Computed values

[r2SCAN+rVV10] Mg3Te2I2 (No. 115): formation energy from the elements = -1.1 eV per atom
[DFT-r2SCAN] TaSbO4 (No. 15): formation energy from the elements = -2.4 eV per atom
[DFT-PBE] Ir4LiCsGe4 (No. 123): formation energy from the elements = -0.3 eV per atom
[r2SCAN+rVV10] Pt5Au (C2/m): formation energy from the elements = 0.0 eV per atom